With r²SCAN, we obtain for B substituting for Si at the (211) twin boundary in C11b WSi2 (substituting for Si 2.5 Å from the boundary plane, one solute atom per 0.85 nm²) (remark: not checked against measurements) a ΔE$_{seg}$ from a substitutional site in bulk WSi$_{2}$ (negative = attractive) of 0.04 eV.